Computed values

* hexagonal Ni2Si, (10-13) facet, no spin: DFT (r2SCAN) vacuum work function 4.79 eV [experiment: Ni2Si (Pnma): work function 4.94 eV]
* Zr3PbC (space group Pm-3m), (110) surface: DFT (r2SCAN) surface energy 1.57 J/m²
* ScBC (space group P6_3/mmc): r2SCAN+rVV10 calculated energy gap 0.00 eV
* Co(HCO2)2·2H2O (space group P2_1/c): r2SCAN+U compression modulus 31 GPa
* Ag8Hg4FeGe3O16 (space group C2), (31-1) facet: DFT (r2SCAN) surface energy 0.46 J/m²
* AlSiTe (space group R-3m): HSE06+D3 net magnetization 0.00 μB per atom
* CaNiAs (space group I4_1md): DFT (r2SCAN) volume per atom 19.0 Å³/atom
* orthorhombic La2CoO4 (space group Cmce): r2SCAN+U calculated Eg (direct) 2.54 eV
* LaRhC2 (space group P41), (111) surface: DFT (r2SCAN) surface energy 1.22 J/m²
* Ti9C2N4 (space group P-3c1), dilute Ni dopant: DFT (r2SCAN) dilute heat of solution of Ni 0.80 eV, solution enthalpy ΔH_sol of Ni at the solid solubility limit 1.39 eV, Ni impurity relaxation volume Ω_rel 9.3 Å3
* SrPb15Zr16O48 (space group Imm2): hybrid DFT (HSE06) volume per atom 14.5 Å³/atom
* vacancy-ordered double perovskite Cs2HfBr6 (space group Fm-3m): hybrid DFT (HSE06) calculated Eg (direct) 4.47 eV, calculated fundamental gap including spin–orbit effects 4.31 eV